Computed values

| Crystal | Symmetry | Case | Method | Calculated band gap [eV] |
|---|---|---|---|---|
| BaAu2Sn2 | I4/mmm | under +3% shear between [110] and [001] | DFT (PBEsol) | 0.00 |
| RbPSSe2 | Immm | - | hybrid DFT (HSE06) | 2.26 |